DFT results

DFT-PBEsol predicts that a neutral O interstitial in NbV3O8 in Cmmm (24-atom cell) has a density of states within about 0.4 eV of the Fermi level of 0.397 states/eV per atom, a spin polarisation near the Fermi level of 63.90 %, a net spin moment of the cell of 5.976 μB and a largest spin moment on one atom of 0.950 μB. DFT-PBEsol predicts that SnGeSi in No. 156 has a density of states within about 0.4 eV of the Fermi level of 0.106 states/eV per atom. DFT-PBE gives a neutral Mo monovacancy in WMoN$_{2}$ in No. 25 (32-atom cell) a density of states within about 0.4 eV of the Fermi level of 0.463 states/eV per atom. DFT-r2SCAN gives As substituting for Ge in orthorhombic NiGe in Pnma (1 in 16) a density of states within about 0.4 eV of the Fermi level of 0.331 states/eV per atom. DFT (LDA) predicts that Ni$_{6}$CuIn$_{2}$Au$_{3}$ in No. 25 has a density of states within about 0.4 eV of the Fermi level of 0.792 states/eV per atom. DFT-r2SCAN gives Pb substituting for Ga in PtGa2 in I4/mmm (under -0.8% of biaxial strain in the (001) plane, 1 in 16) a density of states within about 0.4 eV of the Fermi level of 0.383 states/eV per atom. DFT-r2SCAN gives a neutral In monovacancy in Ag$_{4}$In in No. 187 (40-atom cell) (remark: doubtful) a density of states within about 0.4 eV of the Fermi level of 0.235 states/eV per atom. PBE+D3 gives Se substituting for P (next to 4 Si) in CuSi2P3 in P3m1 (1 in 12) a density of states within about 0.4 eV of the Fermi level of 0.391 states/eV per atom.